DFT results

Compound; Symmetry; Method; Result; experiment
C10H10O4S2; P-1, #2; r²SCAN+rVV10 shifted to the HSE06 gap; "refractive index n for 589 nm light polarised at 24° to the c axis 1.61; refractive index at 589 nm for light polarized at 25° to a 1.92; refractive index n at 32° from [010] (λ = 589 nm) 2.12"; -
LaTeF; P-6m2, #187; r²SCAN shifted to the HSE06 gap; "refractive index at 589 nm (E ⊥ c) 2.76; refractive index at 589 nm for light polarized along c 3.10"; -
plutonium(IV) fluoride; Fmmm, #69; r²SCAN+rVV10 shifted to the HSE06 gap; "real part of the refractive index for E ∥ a at 589 nm 1.71; refractive index along the b axis at 589 nm 1.81; refractive index at 589 nm for light polarized along c 1.78"; PuF4 (ZrF4 type, C2/c): refractive index 1.629 (single crystal, at 589 nm, greatest principal value)
CsTl2ZnCl5; I4/mcm; r²SCAN+rVV10 shifted to the HSE06 gap; "refractive index at 589 nm (E ⊥ c) 1.98; refractive index at 589 nm for light polarized along c 1.95"; -
Mn3Li2TeO8; C2/c, #15; r²SCAN+U shifted to the HSE06 gap; "refractive index along the b axis at 589 nm 2.08; index of refraction for 589 nm light polarized perpendicular to the bc-plane 2.11; refractive index at 589 nm for light polarized along c 2.30"; -
praseodymium hafnium fluoride (PrHf3F15); R3m, #160; r²SCAN shifted to the HSE06 gap; "refractive index at 589 nm (E ⊥ c) 1.53; refractive index at 589 nm for light polarized along c 1.54"; -
C15H17N3O; P-1, #2; r²SCAN+rVV10 shifted to the HSE06 gap; "refractive index n for 589 nm light polarised at 35° to the c axis 1.64; refractive index n at 9° from [010] (λ = 589 nm) 1.92; refractive index at 589 nm for light polarized at 46° to a 2.05"; -
yttrium actinium plutonium oxide (YAcPuO6); P-31c, #163; r²SCAN shifted to the HSE06 gap; "refractive index at 589 nm (E ⊥ c) 2.14; refractive index at 589 nm for light polarized along c 1.97"; -
calcium indium arsenide (CaIn2As2); R-3m, #166; r²SCAN+rVV10 shifted to the HSE06 gap; "refractive index at 589 nm (E ⊥ c) 3.92; refractive index at 589 nm for light polarized along c 4.22"; -
barium bismuth niobium oxide (Ba2BiNbO6); R-3, #148; r²SCAN shifted to the HSE06 gap with spin–orbit coupling; "refractive index at 589 nm (E ⊥ c) 2.43; refractive index at 589 nm for light polarized along c 2.42"; -
Zn2Sn2AsP3; C2; r²SCAN shifted to the HSE06 gap; "refractive index n for 589 nm light polarised at 57° to the c axis 3.76; refractive index along the b axis at 589 nm 3.82; refractive index at 589 nm for light polarized at 31° to a 3.84"; -
Y2Bi2O7; P21; r²SCAN shifted to the HSE06 gap; "principal refractive index at 589 nm (axis nearly normal to the ab plane) 2.29; refractive index along the b axis at 589 nm 2.32; refractive index at 589 nm for light polarized at 3° to a 2.43"; -
C12H12CoO6; P21/c, #14; r²SCAN+rVV10 shifted to the HSE06 gap; "refractive index n for 589 nm light polarised at 26° to the c axis 1.57; refractive index along the b axis at 589 nm 1.89; refractive index at 589 nm for light polarized at 23° to a 2.32"; -
ScAgSrSe2S; Cmcm, #63; r²SCAN shifted to the HSE06 gap; "real part of the refractive index for E ∥ a at 589 nm 3.01; refractive index along the b axis at 589 nm 2.84; refractive index at 589 nm for light polarized along c 2.88"; -
Ca2Sb2S5; P21/c, #14; r²SCAN+rVV10 shifted to the HSE06 gap; "589 nm index of refraction with vibration direction approximately normal to (100) 2.85; refractive index along the b axis at 589 nm 3.23; refractive index n for 589 nm light polarised at 6° to the c axis 3.30"; -
Y2NpN4; Pbam; r²SCAN shifted to the HSE06 gap; "real part of the refractive index for E ∥ a at 589 nm 2.82; refractive index along the b axis at 589 nm 2.89; refractive index at 589 nm for light polarized along c 2.85"; -
MgMn2Fe2(PO4)4; P1; r²SCAN+U shifted to the HSE06 gap; "refractive index at 589 nm for light polarized at 39° to a 1.69; refractive index n at 34° from [010] (λ = 589 nm) 1.80; refractive index n for 589 nm light polarised at 42° to the c axis 1.84"; -
InAlCl6; C2; r²SCAN+rVV10 shifted to the HSE06 gap; "refractive index along c* at a wavelength of 589 nm 1.80; real part of the refractive index for E ∥ a at 589 nm 1.85; refractive index along the b axis at 589 nm 1.85"; -
potassium titanium fluoride (K2TiF5); Pnma, #62; r²SCAN+U shifted to the HSE06 gap; "real part of the refractive index for E ∥ a at 589 nm 1.50; refractive index along the b axis at 589 nm 1.46; refractive index at 589 nm for light polarized along c 1.48"; -
C8H4N16O2; P21/c, #14; r²SCAN+rVV10 shifted to the HSE06 gap; "refractive index n for 589 nm light polarised at 18° to the c axis 1.93; refractive index along the b axis at 589 nm 1.93; refractive index at 589 nm for light polarized at 19° to a 2.08"; -
Mn(BF4)2; C2/m; r²SCAN+U+rVV10 shifted to the HSE06 gap; "refractive index along the b axis at 589 nm 1.39; refractive index at 589 nm for light polarized at 46° to a 1.40; refractive index n for 589 nm light polarised at 30° to the c axis 1.42"; -
magnesium nickel chloride (MgNiCl4); Imma, #74; r²SCAN+U shifted to the HSE06 gap; "real part of the refractive index for E ∥ a at 589 nm 1.83; refractive index along the b axis at 589 nm 1.80; refractive index at 589 nm for light polarized along c 1.81"; -
C12H10Cl2N2O6; P-1, #2; r²SCAN+rVV10 shifted to the HSE06 gap; "refractive index n for 589 nm light polarised at 27° to the c axis 1.55; refractive index n at 16° from [010] (λ = 589 nm) 1.93; refractive index at 589 nm for light polarized at 29° to a 2.03"; -
cobalt chromium oxide (CoCrO3); R-3, #148; r²SCAN+U shifted to the HSE06 gap; "refractive index at 589 nm (E ⊥ c) 2.57; refractive index at 589 nm for light polarized along c 2.62"; -